r2SCAN+rVV10 gives a Br atom (bonded to 3 Cu of the surface) of reacted HBr (split into Br (on Cu) and H (on Cu)) on adsorbate-free Cu(111) (adsorbate coverage of 1.14 per nm²) (remark: other products may be lower) a shortest Br–Cu bond length to the surface of 2.49 Å, a max. Br-Cu bond length (adsorbate-substrate) of 2.51 Å and a Δz above the uppermost heavy atom of the adsorbate-free surface of 2.0 Å.